{"compound": "In₅NiY₃", "space_group": "P6̄2m", "method": "DFT (r2SCAN)", "remark": "metallic, and in good metals electrons carry most of the heat", "bulk modulus divided by modulus of rigidity": 1.56, "longitudinal sound velocity vL [km s⁻¹]": 4.41, "transverse wave speed cT [km s⁻¹]": 2.59, "mean acoustic wave velocity [km s⁻¹]": 2.88, "TD [K]": 299, "minimum phonon thermal conductivity [W/m·K]": 0.65}
{"compound": "Y2CuInTe4", "space_group": "Cmcm", "method": "r²SCAN+rVV10", "bulk modulus divided by modulus of rigidity": 1.99, "longitudinal sound velocity vL [km s⁻¹]": 3.42, "transverse wave speed cT [km s⁻¹]": 1.88, "mean acoustic wave velocity [km s⁻¹]": 2.09, "TD [K]": 200, "minimum phonon thermal conductivity [W/m·K]": 0.41}
{"compound": "HfTiRh2Bi2", "space_group": "Pm", "method": "DFT (r2SCAN)", "bulk modulus divided by modulus of rigidity": 2.73, "longitudinal sound velocity vL [km s⁻¹]": 4.27, "transverse wave speed cT [km s⁻¹]": 2.12, "mean acoustic wave velocity [km s⁻¹]": 2.38, "TD [K]": 257, "minimum phonon thermal conductivity [W/m·K]": 0.62}
{"compound": "Ba2Ag2SbAs", "space_group": "P-6m2", "method": "r²SCAN+rVV10", "bulk modulus divided by modulus of rigidity": 1.57, "longitudinal sound velocity vL [km s⁻¹]": 3.74, "transverse wave speed cT [km s⁻¹]": 2.19, "mean acoustic wave velocity [km s⁻¹]": 2.43, "TD [K]": 235, "minimum phonon thermal conductivity [W/m·K]": 0.48}
{"compound": "C₉H₁₁BO₄", "space_group": "P1̄", "method": "r²SCAN+rVV10", "bulk modulus divided by modulus of rigidity": 1.98, "longitudinal sound velocity vL [km s⁻¹]": 4.14, "transverse wave speed cT [km s⁻¹]": 2.27, "mean acoustic wave velocity [km s⁻¹]": 2.53, "TD [K]": 370, "minimum phonon thermal conductivity [W/m·K]": 1.2}
{"compound": "Na2PtH4", "space_group": "I4/mmm", "method": "DFT (r2SCAN)", "bulk modulus divided by modulus of rigidity": 1.82, "longitudinal sound velocity vL [km s⁻¹]": 3.15, "transverse wave speed cT [km s⁻¹]": 1.77, "mean acoustic wave velocity [km s⁻¹]": 1.97, "TD [K]": 251, "minimum phonon thermal conductivity [W/m·K]": 0.68}
{"compound": "CrCu₂S₄", "space_group": "P4̄2m", "method": "r²SCAN+rVV10", "bulk modulus divided by modulus of rigidity": 1.77, "longitudinal sound velocity vL [km s⁻¹]": 3.95, "transverse wave speed cT [km s⁻¹]": 2.24, "mean acoustic wave velocity [km s⁻¹]": 2.49, "TD [K]": 274, "minimum phonon thermal conductivity [W/m·K]": 0.64}
{"compound": "BaNi4Si4", "space_group": "I4/m", "method": "DFT (r2SCAN)", "remark": "metallic, and in good metals electrons carry most of the heat", "bulk modulus divided by modulus of rigidity": 3.09, "longitudinal sound velocity vL [km s⁻¹]": 5.33, "transverse wave speed cT [km s⁻¹]": 2.53, "mean acoustic wave velocity [km s⁻¹]": 2.85, "TD [K]": 343, "minimum phonon thermal conductivity [W/m·K]": 0.94}
{"compound": "CsRuInH6", "space_group": "P312", "method": "DFT (r2SCAN)", "bulk modulus divided by modulus of rigidity": 4.29, "longitudinal sound velocity vL [km s⁻¹]": 3.40, "transverse wave speed cT [km s⁻¹]": 1.44, "mean acoustic wave velocity [km s⁻¹]": 1.62, "TD [K]": 198, "minimum phonon thermal conductivity [W/m·K]": 0.59}
{"compound": "HfZr3Si2", "space_group": "Fmm2", "method": "DFT (r2SCAN)", "remark": "metallic, and in good metals electrons carry most of the heat", "bulk modulus divided by modulus of rigidity": 1.37, "longitudinal sound velocity vL [km s⁻¹]": 6.05, "transverse wave speed cT [km s⁻¹]": 3.68, "mean acoustic wave velocity [km s⁻¹]": 4.07, "TD [K]": 452, "minimum phonon thermal conductivity [W/m·K]": 1.0}
{"compound": "NiCu2Au", "space_group": "I4/mmm", "method": "DFT (r2SCAN)", "remark": "metallic, and in good metals electrons carry most of the heat", "bulk modulus divided by modulus of rigidity": 3.46, "longitudinal sound velocity vL [km s⁻¹]": 4.42, "transverse wave speed cT [km s⁻¹]": 2.02, "mean acoustic wave velocity [km s⁻¹]": 2.28, "TD [K]": 290, "minimum phonon thermal conductivity [W/m·K]": 0.86}
{"compound": "CrAgF₆", "space_group": "P1̄", "method": "r²SCAN+U+rVV10", "bulk modulus divided by modulus of rigidity": 2.18, "longitudinal sound velocity vL [km s⁻¹]": 3.78, "transverse wave speed cT [km s⁻¹]": 2.01, "mean acoustic wave velocity [km s⁻¹]": 2.25, "TD [K]": 289, "minimum phonon thermal conductivity [W/m·K]": 0.81}